Simulation summary

Ga9 La3 Zn2 in Immm was studied in DFT-r2SCAN, where its Re εr at 633 nm wavelength equals -3.8 and its dielectric loss factor ε″ at 633 nm wavelength equals 28.